First-principles data

## (021) twin boundary in monoclinic HfO2
PBEsol results
remark: from thin grains and few k-points, so it can be tenths of an eV off
position of the highest occupied level relative to the bulk valence band edge: -0.11 eV
lowest unoccupied level relative to the bulk conduction band minimum: 0.03 eV

## (021) twin boundary in monoclinic ZrO2
PBEsol results
remark: from thin grains and few k-points, so it can be tenths of an eV off; a lower structure may exist; may depend on the cell's size
position of the highest occupied level relative to the bulk valence band edge: -0.11 eV
lowest unoccupied level relative to the bulk conduction band minimum: 0.09 eV